A Zn atom (bonded to 5 O at 1.93 to 2.25 Å) in amorphous InGaZnO4 (defect-free, quenched sample 1) was studied in LAK on r2SCAN geometries (remark: such values missed their lab check; a learned potential made the glass), where its ⁶⁷Zn NQCC (C_Q) equals -20.3 MHz.